Computed values

1. β-Si$_{3}$N$_{4}$ (space group P6$_{3}$/m, #176), C-C pair (C$_{Si}$–C$_{Si}$), charge -2, atom: N with 2 Si at 1.62 Å, 2.7 Å from the defect: r²SCAN ΔSCF (remark: such values missed their lab check) N 1s BE shift referenced to the same crystallographic site in the pristine host -3.40 eV, N 1s XPS chemical shift vs. the mean of all nitrogen sites in the defect-free crystal -3.29 eV, initial-state component of the nitrogen 1s XPS chemical shift, referenced to the same crystallographic site in the defect-free host -3.25 eV, final-state contribution to the N 1s core-level shift relative to the same site in the perfect crystal -0.15 eV
2. amorphous InGaZnO$_{4}$ with a surface OH density of 6.9 nm⁻², N atom (bonded to 2 C and Si, and to Zn of the surface) of intact adsorbed SiMe2(NMe2)2, coverage 0.86 per nm²: PBEsol ΔSCF on r²SCAN+rVV10 geometries (remark: not checked against measurements; one small patch, and a learned potential made the glass; the surface is metastable, as it has a lower form; a bond of the surface opens) nitrogen 1s core-level shift (CLS) vs. the N atom with 2 C and one Si as nearest neighbours in the free SiMe2(NMe2)2 molecule 0.30 eV